compound	symmetry	case	theory	remark	result
Pt8Au	I4/mmm	neutral Pt vacancy (next to 1 Au and 11 Pt), 27-atom cell	r²SCAN+SOC	-	DOS within ~0.4 eV of E_F 1.265 states/eV per atom
Ca2Pt4NiGe3	P-4m2	-	HSE06 hybrid DFT	-	DOS within ~0.4 eV of E_F 0.446 states/eV per atom
NiAuSn8Sb10	Cmmm	-	r2SCAN meta-GGA	-	DOS within ~0.4 eV of E_F 0.520 states/eV per atom
YFe3Ni2	P6/mmm	neutral Y vacancy, 36-atom cell	r²SCAN+rVV10	-	DOS within ~0.4 eV of E_F 0.780 states/eV per atom; spin polarisation in the vicinity of the Fermi level -64.13 %; total magnetization of the cell 53.77 μB; highest spin moment of any atom 2.917 μB
Ca2ScPt7P3	I-4m2	neutral V_Pt (site 2 of 4), 26-site supercell	OFR2	-	DOS within ~0.4 eV of E_F 0.349 states/eV per atom
NiSn2	Fm-3m	-	optB88-vdW	doubtful	DOS within ~0.4 eV of E_F 0.452 states/eV per atom
VMoIr6	P-6m2	Cu_Ir (site 2 of 2), Cu doping level: 5.56%	r2SCAN meta-GGA	-	DOS within ~0.4 eV of E_F 0.559 states/eV per atom
Ni2B	I4/mcm	Sc substituting for Ni, 1 in 16	r2SCAN meta-GGA	-	DOS within ~0.4 eV of E_F 0.535 states/eV per atom
Ti5Co2	P-1	-	HSE06 hybrid DFT	-	DOS within ~0.4 eV of E_F 0.392 states/eV per atom
TiTaAl4	I-4m2	Cd_Al (next to 8 Al and 4 Ti), 1/16 substitution	r²SCAN+SOC	-	DOS within ~0.4 eV of E_F 0.458 states/eV per atom
MnCu2Ga	P4/mmm	neutral Cu-on-Ga antisite, 32-atom cell	optPBE-vdW	-	DOS within ~0.4 eV of E_F 0.516 states/eV per atom; spin polarisation in the vicinity of the Fermi level -4.91 %; total magnetization of the cell 0.937 μB; highest spin moment of any atom 3.168 μB
VAu3	I4/mmm	neutral V vacancy, 32-atom cell	DFT (PBEsol)	-	DOS within ~0.4 eV of E_F 0.868 states/eV per atom; spin polarisation in the vicinity of the Fermi level 9.25 %; total magnetization of the cell 2.948 μB; highest spin moment of any atom 2.219 μB
In2Se	P63/mmc	Pb_In, 1/16 substitution	TM	-	DOS within ~0.4 eV of E_F 0.378 states/eV per atom
In3Ga3P4Sb2	P1	neutral V_Ga (next to 1 In, 1 P and 2 Sb), 36-site supercell	DFT-LDA	-	DOS within ~0.4 eV of E_F 0.261 states/eV per atom
ZrTaAu8	Cmmm	-	HSEsol	-	DOS within ~0.4 eV of E_F 0.413 states/eV per atom
V5B2C	I4/mcm	Ti substituting for V (8-fold site), 10% Ti	DFT (PBEsol)	-	DOS within ~0.4 eV of E_F 0.567 states/eV per atom
Y3RhSi3	P-1	-	BEEF-vdW	-	DOS within ~0.4 eV of E_F 0.605 states/eV per atom
A15 Mo3Sn	-	Mg_Mo, 1/24 substitution	rev-vdW-DF2	-	DOS within ~0.4 eV of E_F 0.567 states/eV per atom
B2 TiCo	Pm-3m	Rh_Ti, 1/16 substitution	DFT (PBEsol)	-	DOS within ~0.4 eV of E_F 0.995 states/eV per atom; spin polarisation in the vicinity of the Fermi level 7.15 %; total magnetization of the cell 3.906 μB; highest spin moment of any atom 0.467 μB
IrPtGe2	P21/m	neutral V_Ge (6-fold site), 32-site supercell	HSE06 hybrid DFT	-	DOS within ~0.4 eV of E_F 0.247 states/eV per atom
Ba2FeTaO6	P4/mmm	neutral Fe_Ba, 30-site supercell	DFT (PBEsol)	not the ground state	DOS within ~0.4 eV of E_F 0.298 states/eV per atom; spin polarisation in the vicinity of the Fermi level -53.31 %; total magnetization of the cell 16.2 μB; highest spin moment of any atom 3.468 μB
InCuGa2O4	C2/m	neutral V_Cu, 32-site supercell	HSE06 hybrid DFT	-	DOS within ~0.4 eV of E_F 0.092 states/eV per atom
CuCoAs	P4/nmm	-	DFT-LDA	-	DOS within ~0.4 eV of E_F 0.689 states/eV per atom; highest spin moment of any atom 0.001 μB
BaPd2P4	I4/mmm	-	WC	-	DOS within ~0.4 eV of E_F 0.266 states/eV per atom
enargite (Cu3AsS4)	-	-	DFT (PBEsol)	-	DOS within ~0.4 eV of E_F 0.211 states/eV per atom
CuAl2-type Ta2Ni	I4/mcm	Li_Ni, Li doping level: 12.5%	DFT (PBEsol)	-	DOS within ~0.4 eV of E_F 0.953 states/eV per atom
Cu2SnTe3	Cm	Ti_Sn, 1/5 substitution	r2SCAN meta-GGA	-	DOS within ~0.4 eV of E_F 0.270 states/eV per atom; spin polarisation in the vicinity of the Fermi level 11.60 %; total magnetization of the cell 0.788 μB; highest spin moment of any atom 0.698 μB
AuCu2Sn3	P-3m1	In_Sn (site 2 of 3), 1/18 substitution	HSE06 hybrid DFT	-	DOS within ~0.4 eV of E_F 0.280 states/eV per atom
Ba2Ca4Bi3F2	I4/mmm	neutral H_i, 33-site supercell	DFT (PBEsol)	-	DOS within ~0.4 eV of E_F 0.450 states/eV per atom
Fe3Co2Ni5	P3m1	-	DFT-LDA	-	DOS within ~0.4 eV of E_F 1.478 states/eV per atom; spin polarisation in the vicinity of the Fermi level -18.00 %; highest spin moment of any atom 2.148 μB
Ba4CaInAl5	P-6m2	neutral In_Ca, 44-site supercell	HISS	-	DOS within ~0.4 eV of E_F 0.421 states/eV per atom
Zr2Ti6Si7Ge	Cm	neutral V_Si (site 1 of 5), 32-site supercell	HSEsol	-	DOS within ~0.4 eV of E_F 0.389 states/eV per atom